## hafnium germanate (C2/c), lead on the hafnium site (PbHf), substitution level 1/4
SevenNet-0 (machine-learned potential) results
ΔE_sub: 9.16 eV

## Cd2 Pb2 S3 Se1 (R3̄m), antimony on the selenium site (SbSe), substitution level 1/4
HSE results
ΔE_sub: 2.34 eV

## Cu2 Ge1 S1 Se2 (Cm), phosphorus on the sulfur site (PS), substitution level 1/6
GGA-PBEsol results
ΔE_sub: 0.34 eV

## C5 Ti4 W4 (R3m), hafnium on the titanium site (HfTi) (3-fold site), substitution level 1/8
r2SCAN+SOC results
ΔE_sub: 0.25 eV

## Ge2 Hf2 Pd1 (P4/mbm), arsenic on the germanium site (AsGe), substitution level 1/12
r2SCAN+D3(BJ) results
ΔE_sub: 0.04 eV

## Ag3 Al8 Y3 (C2/m), silicon on the aluminum site (SiAl) (5-fold site), substitution level 1/16
GGA-PBEsol results
ΔE_sub: 0.04 eV

## Cu4 Nb5 Si4 (I4/m), germanium on the silicon site (GeSi), substitution level 1/12
GGA-PBEsol results
remark: doubtful: the cell isn't fully relaxed
ΔE_sub: 0.53 eV

## Sc2In3GaN6 (Cm), P substituting for N (site 6 of 6), 1 in 24
mBEEF results
remark: doubtful: it includes the strain energy of another functional's geometry
ΔE_sub: 2.96 eV

## monoclinic wolframite-type CuWO4 (P2/c), Y substituting for W, 1 in 4
r²SCAN results
remark: not the ground state; doubtful: two programs disagree under PBEsol
ΔE_sub: 1.25 eV

## Co1 Nb3 S6 (P6₃22), antimony on the niobium site (SbNb) (site 1 of 2), substitution level 1/12
r²SCAN results
remark: doubtful: a missing or small moment may come from starting with too little spin, or none
ΔE_sub: 5.50 eV

## La1 Pd4 Se2 (P4₂/mnm), barium on the lanthanum site (BaLa), substitution level 1/4
r2SCAN+rVV10 results
ΔE_sub: 0.78 eV

## Sr2RhPd3In4 (C222), Cd substituting for In (site 2 of 3), 1 in 12
MACE-MPA-0 (machine-learned potential) results
ΔE_sub: 0.25 eV

## Y10In3Te3 (P-62m), Se substituting for Te, 1 in 6
r2SCAN+rVV10 results
ΔE_sub: -0.30 eV

## Sc1 Si4 Ti1 Zr4 (P4/m), germanium on the silicon site (GeSi), substitution level 1/16
LDA results
remark: doubtful: it includes the strain energy of another functional's geometry
ΔE_sub: 0.14 eV

## S6 Sn1 Ti1 Zr1 (P3m1), gallium on the titanium site (GaTi), substitution level 1/4
PET-OMat-S (machine-learned potential) results
remark: doubtful: it includes the strain energy of another functional's geometry
ΔE_sub: 3.46 eV

## Al6 Cu1 Pt1 (Pmmm), cadmium on the aluminum site (CdAl) (site 1 of 3), substitution level 1/24
r2SCAN+D3(BJ)+SOC results
remark: doubtful
ΔE_sub: 0.83 eV

## YZrCo2 (P4/mmm), W substituting for Zr, 1 in 8
MACE-MPA-0 (machine-learned potential) results
ΔE_sub: 1.45 eV

## beta-Ge3N4 (P63/m), Te substituting for Ge, 1 in 12
r²SCAN results
ΔE_sub: 5.17 eV

## cadmium orthostannate (Pbam), calcium on the tin site (CaSn), substitution level 1/4
LDA results
remark: doubtful: it includes the strain energy of another functional's geometry
ΔE_sub: 1.37 eV

## ScIn3Ga4N8 (Pm), As substituting for N (site 8 of 8), 1 in 16
LDA results
remark: doubtful: it includes the strain energy of another functional's geometry
ΔE_sub: 2.24 eV

## Sn1 Y6 Zn5 (C2/m), nickel on the zinc site (NiZn) (site 2 of 3), substitution level 1/10
r2SCAN-L results
remark: doubtful: it includes the strain energy of another functional's geometry
ΔE_sub: 0.16 eV

## 2H delafossite copper(I) aluminate, indium on the aluminum site (InAl), substitution level 1/18
HSE results
ΔE_sub: 5.05 eV

## ordered Cd₀.₅Hg₀.₅Se (P1), aluminum on the mercury site (AlHg) (site 1 of 2), substitution level 1/8
optB88-vdW results
remark: doubtful: it includes the strain energy of another functional's geometry
ΔE_sub: -1.61 eV

## WC-type niobium mononitride, lutetium on the niobium site (LuNb), substitution level 1/18
GGA-PBEsol results
ΔE_sub: 0.68 eV